DFT results

According to DFT-PBEsol, Pt6Zn3Al2Ga [Cmmm, #65] has a bulk modulus of 201 GPa.
At the MACE-MPA-0 (machine-learned potential) level, NaAg2ScCl6 [R3, #146] shows a bulk modulus of 23 GPa.
At the MACE-MPA-0 (machine-learned potential) level, MnAlSi [Pnma] shows a bulk modulus of 164 GPa.
According to DFT-r2SCAN, Mo2CrMn3 [R-3m, #166] has a bulk modulus of 295 GPa.
At the DFT-r2SCAN level, CoPt7 [Fm-3m, #225] shows a bulk modulus of 257 GPa.
At the PET-OMat-S (machine-learned potential) level, SrY4Te5 [R-3m, #166] shows a bulk modulus of 52 GPa.
According to EAM (force field), NiAgCu2 [P2/m] has a bulk modulus of 114 GPa.
At the DFT-PBEsol level, HfIrGa5 [P4/mmm, #123] shows a bulk modulus of 125 GPa.